Simulation summary

- (110)-oriented SrCaSn surface (F4̄3m), film 16.3 angstroms in thickness: SCAN ionization energy 3.3 eV
- (110)-oriented CdSn₄Se₅ surface (I4/mmm), film 11.8 angstroms in thickness: HSE (remark: doubtful: this k-mesh is coarse for a metal) ionization energy 4.4 eV
- Th₂S₂SeH₂ (R3̄m), two-dimensional (2D) nanosheet, thickness 1 layer: r²SCAN+rVV10 ionization energy 7.5 eV
- NiWO4 (P21/c), (010) surface, 7.0 Å film: GGA-PBEsol ionization energy 6.5 eV
- Mg2Cd3STe4 (R3m), (11-20) surface, 4.5 Å film: TM ionization energy 5.7 eV
- Mg₂Al₂Se₅ (P3̄m1), two-dimensional (2D) nanosheet, 2 layers thick: rVV10 ionization energy 5.0 eV
- Ag₂Cu₂TeO₆, (010) surface slab, approximately 9 Å thick, indexed in the unit cell of the ordered structure: r²SCAN (remark: not the ground state) ionization energy 5.1 eV
- (112̄0)-oriented LiSrP surface (P6̄m2), film 10.6 angstroms in thickness: HSE ionization energy 3.4 eV
- (100)-oriented PbFCl-type NdSF surface, film 9.7 angstroms in thickness: r²SCAN ionization energy 5.9 eV
- Be2Y2SiO7 (P-421m), (100) surface, 7.3 Å film: r²SCAN+D3(BJ) ionization energy 5.9 eV
- NaAlP₂Se₆, two-dimensional (2D) nanosheet: GGA-PBEsol ionization energy 6.1 eV
- Y2SnTe4 (C2/m), (001) surface, 13.5 Å film: r²SCAN ionization energy 5.2 eV
- BaZrP2 (R-3m), (11-20) surface, 7.8 Å film: HSE12s (remark: doubtful: this k-mesh is coarse for a metal) ionization energy 3.6 eV
- InGaTe₂ (P3m1), two-dimensional (2D) nanosheet, 2 layers thick: LDA (remark: doubtful) ionization energy 5.2 eV
- (112̄0)-oriented LaPtBi surface (P6₃mc), film 7.1 angstroms in thickness: GGA-PBEsol ionization energy 3.7 eV
- RbLiO (Pnma), (110) surface, 9.2 Å film: N12-SX ionization energy 2.6 eV